Calculated properties

Formula	Space group	Case	Functional	Surface energy [J/m²]
YRh2	P63/mmc	(20-23) surface	r2SCAN meta-GGA	1.90